Computed values

According to DFT-PBE, orthorhombic BaDy<sub>2</sub>CoO<sub>5</sub> [Immm, orthorhombic] (remark: 4f moments left out) has a magnetic moment per atom of 0.00 μB/atom.
At the r2SCAN+D4 level, cubic SeI<sub>3</sub>Cl [I-43m, cubic] shows a magnetic moment per atom of 0.00 μB/atom.
According to DFT (r2SCAN), YMg2Rh3 [P-3m1] has a magnetic moment per atom of 0.00 μB/atom.
At the DFT-PBE level, tetragonal Cs<sub>2</sub>Ca<sub>8</sub>Pb<sub>3</sub>Bi<sub>2</sub> [I4/mmm, tetragonal] shows a magnetic moment per atom of 0.00 μB/atom.
According to DFT (r2SCAN), orthorhombic thallium metavanadate [Pbcm, orthorhombic] has a magnetic moment per atom of 0.00 μB/atom.
According to r2SCAN+U, tetragonal LaNiO<sub>3</sub> [I4/mcm, tetragonal] has a magnetic moment per atom of 0.20 μB/atom.
According to DFT (r2SCAN), Li2CuP [P63/mmc] has a magnetic moment per atom of 0.00 μB/atom.
At the DFT (r2SCAN) level, LiMnTiO4 [Imma] shows a magnetic moment per atom of 0.00 μB/atom.